Calculated properties

Task: estimate the rMS-RPBEl result for CuGaOS(110) (P2<sub>1</sub>/c, #14) (8.9 Å film) (remark: doubtful: it includes the strain energy of another functional's geometry).
Answer: surface energy 0.19 J/m²

Q: What does r2SCAN meta-GGA give for intermetallic MnCu<sub>3</sub>Al<sub>6</sub>(11-20) (P3m1, #156) (8.2 Å film)?
A: The surface energy is 1.29 J/m².